First-principles data

Pd2Pt3Cu2 (C2/m, No. 12) / DFT-r2SCAN / n(Pd 4d) per atom summed over filled states: 9.3 / occupied Pd 4d band center relative to the Fermi level: -2.62 eV / n(Pt 5d) per atom summed over filled states: 9.0 / occupied Pt 5d band center relative to the Fermi level: -3.33 eV / n(Cu 3d) per atom summed over filled states: 9.8 / occupied Cu 3d band center relative to the Fermi level: -2.18 eV